First-principles data

Pt2HfSSe5 (No. 8)
functional: r²SCAN+D3(BJ)
heat of formation: -0.82 eV/atom

Ni3PdFePt3 (No. 99)
functional: DFT-PBEsol
heat of formation: -0.07 eV/atom

GaY4Mg3 (No. 123)
functional: DFT-r2SCAN
heat of formation: -0.27 eV/atom

Ga3B2As5 (No. 44)
functional: DFT-PBEsol
heat of formation: -0.08 eV/atom

LaWO4 (Cmmm)
functional: DFT-r2SCAN
heat of formation: -2.69 eV/atom

BiYMg2O6 (No. 146)
functional: DFT-HSE06
heat of formation: -2.37 eV/atom

CoRe3 (No. 194)
functional: DFT-r2SCAN
heat of formation: -0.01 eV/atom

Cu4CdCaO6 (No. 25)
functional: DFT (LDA)
remark: doubtful: it includes the strain energy of another functional's geometry
heat of formation: -1.30 eV/atom